Within SG4, the (100) Pd₈Al₂Sb surface (C2/m, No. 12) (13.2 Å thick layer) (remark: doubtful: it includes the strain energy of another functional's geometry) is found to have a specific surface energy of 1.82 J m⁻².

the (112̄0) V₂IrC surface (R3m, No. 160) (8.5 Å thick layer) was studied in HSEsol (remark: doubtful: it includes the strain energy of another functional's geometry), where its specific surface energy equals 3.66 J m⁻².